Simulation summary

We ran r²SCAN on Hf2CrNi9 (P4/mmm) and found that its saturation magnetic polarisation J_s is 0.20 T and its DOS spin polarization at E_F is 91 %. We ran r2SCAN+U on Rb3WF8 (Cmc21) and found that its saturation magnetic polarisation J_s is 0.056 T. When K6FeBr8 (I4/mmm) is calculated with r2SCAN+U+rVV10, the saturation magnetic polarisation J_s is 0.087 T. We ran r2SCAN+U+rVV10 on Cs3TiCl6 (C2/c) and found that its saturation magnetic polarisation J_s is 0.036 T. We ran r2SCAN+U+rVV10 on CeMnI6 (P-31m) and found that its saturation magnetic polarisation J_s is 0.18 T. When ZrTiSn (P4/nmm) is calculated with r²SCAN, the saturation magnetic polarisation J_s is 0.19 T and the DOS spin polarization at E_F is 0.0 %. When YSc2Te (Cmcm) is calculated with r2SCAN+rVV10, the saturation magnetic polarisation J_s is 0.11 T and the DOS spin polarization at E_F is 6 %. When A-site-ordered spinel LiInCr4S8 is calculated with r²SCAN, the saturation magnetic polarisation J_s is 0.53 T. When NaNpCl5 (C2/c) is calculated with r2SCAN+U, the saturation magnetic polarisation J_s is 0.16 T. When Gd3Ag2Al7 (R-3m) is calculated with r²SCAN, the saturation magnetic polarisation J_s is 1.10 T and the DOS spin polarization at E_F is -19 %. We ran r2SCAN+U on V(SeO3)2 (P2_1/c) and found that its saturation magnetic polarisation J_s is 0.086 T. We ran r²SCAN on Hf2Cr3Ir (P6_3/mmc) and found that its saturation magnetic polarisation J_s is 0.19 T and its DOS spin polarization at E_F is 6 %. We ran r²SCAN on Fe3Ni12Ge (P4/mmm) and found that its saturation magnetic polarisation J_s is 1.13 T and its DOS spin polarization at E_F is -54 %. We ran r²SCAN on GaV4Te4Se4 (F-43m) and found that its saturation magnetic polarisation J_s is 0.19 T. When Ti3Pd4In (Pmma) is calculated with r²SCAN, the saturation magnetic polarisation J_s is 0.24 T and the DOS spin polarization at E_F is 33 %. We ran r²SCAN on Fe3Co2 (P4/mmm) and found that its saturation magnetic polarisation J_s is 2.47 T and its DOS spin polarization at E_F is -21 %. As measured, Fe3Co2 (Im-3m) has a saturation magnetisation of 2.45 T (film, electrodeposited with 3 g/L reducer additive, unannealed, under 0.8% boron, VSM).